First-principles data

DFT (PBEsol) predicts that NiRu2 (P-3m1, #164) (same cell size and shape as NiCu2) has a basal-plane resistivity due to electron-phonon scattering at 300 K of 8.454 micro-ohm cm, a c-axis resistivity due to electron-phonon scattering at 300 K of 11.89 micro-ohm cm, a λ_ep of 0.596 and an electron mean free path (EMFP) at 300 K of 4.934 nm.
r2SCAN meta-GGA predicts that WRuSi2 (P-6m2, #187) has a basal-plane resistivity due to electron-phonon scattering at 300 K of 19.15 micro-ohm cm, a c-axis resistivity due to electron-phonon scattering at 300 K of 62.19 micro-ohm cm, a λ_ep of 0.456 and an electron mean free path (EMFP) at 300 K of 6.124 nm.
r2SCAN meta-GGA predicts that Ti2Ru2NiCuAl2 (P-4m2) has a basal-plane resistivity due to electron-phonon scattering at 300 K of 22.79 micro-ohm cm, a c-axis resistivity due to electron-phonon scattering at 300 K of 20.93 micro-ohm cm, a λ_ep of 0.340 and an electron mean free path (EMFP) at 300 K of 4.690 nm.
r2SCAN meta-GGA gives ScZrTi2P2 (I4mm) a basal-plane resistivity due to electron-phonon scattering at 300 K of 25.02 micro-ohm cm, a c-axis resistivity due to electron-phonon scattering at 300 K of 62.74 micro-ohm cm, a λ_ep of 0.352 and an electron mean free path (EMFP) at 300 K of 4.929 nm.
r2SCAN meta-GGA predicts that TiNbSi2As2 (P4mm) has a basal-plane resistivity due to electron-phonon scattering at 300 K of 20.11 micro-ohm cm, a c-axis resistivity due to electron-phonon scattering at 300 K of 77.21 micro-ohm cm, a λ_ep of 0.371 and an electron mean free path (EMFP) at 300 K of 8.226 nm.
r2SCAN meta-GGA gives Mg4CuAg (P4/mmm) a basal-plane resistivity due to electron-phonon scattering at 300 K of 4.385 micro-ohm cm, a c-axis resistivity due to electron-phonon scattering at 300 K of 4.891 micro-ohm cm, a λ_ep of 0.217 and an electron mean free path (EMFP) at 300 K of 25.81 nm.
DFT (PBEsol) gives TiVB4 (P6/mmm, #191) (superlattice with 2/2 periodicity) a basal-plane resistivity due to electron-phonon scattering at 300 K of 9.711 micro-ohm cm, a c-axis resistivity due to electron-phonon scattering at 300 K of 13.55 micro-ohm cm, a λ_ep of 0.262 and an electron mean free path (EMFP) at 300 K of 12.12 nm.
r2SCAN meta-GGA predicts that In3TePS (P3m1, #156) has a basal-plane resistivity due to electron-phonon scattering at 300 K of 25.66 micro-ohm cm, a c-axis resistivity due to electron-phonon scattering at 300 K of 26.97 micro-ohm cm, a λ_ep of 0.672 and an electron mean free path (EMFP) at 300 K of 6.263 nm.
r2SCAN meta-GGA gives TaMo2W3 (P4/mmm) (on the lattice of TaNb2W3) a basal-plane resistivity due to electron-phonon scattering at 300 K of 6.665 micro-ohm cm, a c-axis resistivity due to electron-phonon scattering at 300 K of 7.261 micro-ohm cm, a λ_ep of 0.257 and an electron mean free path (EMFP) at 300 K of 17.11 nm.
r2SCAN meta-GGA predicts that Ca2PtAu3 (R-3m, #166) (same cell size and shape as Ca2PtNi3) has a basal-plane resistivity due to electron-phonon scattering at 300 K of 13.30 micro-ohm cm, a c-axis resistivity due to electron-phonon scattering at 300 K of 18.53 micro-ohm cm, a λ_ep of 0.302 and an electron mean free path (EMFP) at 300 K of 8.973 nm.
r2SCAN meta-GGA gives Sr2Al3Zn (R-3m, #166) a basal-plane resistivity due to electron-phonon scattering at 300 K of 20.01 micro-ohm cm, a c-axis resistivity due to electron-phonon scattering at 300 K of 25.94 micro-ohm cm, a λ_ep of 0.552 and an electron mean free path (EMFP) at 300 K of 5.929 nm.
DFT (PBEsol) predicts that Pt (P63/mmc, #194) has a basal-plane resistivity due to electron-phonon scattering at 300 K of 13.77 micro-ohm cm, a c-axis resistivity due to electron-phonon scattering at 300 K of 30.94 micro-ohm cm, a λ_ep of 0.674 and an electron mean free path (EMFP) at 300 K of 3.410 nm. When Pt (Fm-3m) is measured, the resistivity is 9.83 μΩ cm (annealed) and the electron–phonon coupling constant is 0.6 (empirical, from tunnelling, Tc and specific heat). When Pt (face-centered cubic, Fm-3m) is measured, the resistivity is 10.6 μΩ cm.
DFT (PBEsol) predicts that MgRhSi (P-62m, #189) (same cell size and shape as MgRhGa) has a basal-plane resistivity due to electron-phonon scattering at 300 K of 54.42 micro-ohm cm, a c-axis resistivity due to electron-phonon scattering at 300 K of 36.94 micro-ohm cm, a λ_ep of 0.696 and an electron mean free path (EMFP) at 300 K of 4.457 nm.
r2SCAN meta-GGA gives VW4 (R-3m) a basal-plane resistivity due to electron-phonon scattering at 300 K of 4.348 micro-ohm cm, a c-axis resistivity due to electron-phonon scattering at 300 K of 4.746 micro-ohm cm, a λ_ep of 0.183 and an electron mean free path (EMFP) at 300 K of 23.34 nm.
r2SCAN meta-GGA predicts that Sc4SiGeS2 (I-4m2, #119) has a basal-plane resistivity due to electron-phonon scattering at 300 K of 25.40 micro-ohm cm, a c-axis resistivity due to electron-phonon scattering at 300 K of 23.46 micro-ohm cm, a λ_ep of 0.140 and an electron mean free path (EMFP) at 300 K of 18.26 nm.
DFT (PBEsol) predicts that Nb2ZnC (P63/mmc, #194) has a basal-plane resistivity due to electron-phonon scattering at 300 K of 50.16 micro-ohm cm, a c-axis resistivity due to electron-phonon scattering at 300 K of 52.11 micro-ohm cm, a λ_ep of 0.333 and an electron mean free path (EMFP) at 300 K of 6.215 nm.